An O atom (bonded to O, and to Ga of the surface) of intact adsorbed O3 on pristine GaN (10-10) facet (coverage 1.01 per nm²) was studied in r2SCAN ΔSCF on r2SCAN+rVV10 geometries (remark: not checked against measurements; at best metastable, as a reacted form is lower; less sure, as electrons probably drifted into a level that the hole pulls down), where its O 1s core-level shift with respect to O bound to another O in gaseous O3 equals -5.15 eV and its final-state contribution to the O 1s core-level shift relative to O bonded to O in gas-phase O3 equals -2.70 eV.
Within HSE06 hybrid DFT, Al on Ga's site near the interface of Al2O3 on GaN(0001) (0.8 Å into the GaN from interface 1, the Ga face, (0001), of GaN against Al2O3, at a site bonded to 3 N + 1 O) (remark: one site in one model) is found to have a M_tot (spin) for charge state 0 of 0.00 Bohr magnetons, a length of the shortest bond formed by the Al atom, with O, charge state 0 of 1.849 Å and an IAO charge of the Al atom, charge state 0 of 1.16 e.
Within HSE06 hybrid DFT, an O vacancy holding one H (charge 0; as H on metal; the missing O was bonded to 2 Ga and 2 Zn; nearest metals Ga at 1.6 Å, Ga at 1.7 Å, Zn at 2.1 Å, Zn at 2.4 Å and Zn at 2.9 Å) in amorphous Ga-Zn mixed oxide with a molar Ga-to-Zn ratio of 1:1 (remark: not checked against measurements; a learned potential made the glass) is found to have a ΔE vs. the mean of the q+1 and q−1 charge states (state q never stable if ΔE > 0) of 1.10 eV.
Within HSE06 on r2SCAN geometries, an O atom (bonded to 2 In and 1 Ga; 2.85 Å from the defect) at interstitial H (charge +1; as a hydroxyl; nearest metals Ga at 2.5 Å, In at 2.6 Å, In at 2.7 Å, In at 2.8 Å and In at 2.8 Å) in amorphous 3:2:1 indium-gallium-zinc oxide (remark: such values missed their lab check; a learned potential made the glass) is found to have a ¹⁷O C_Q of -2.76 MHz.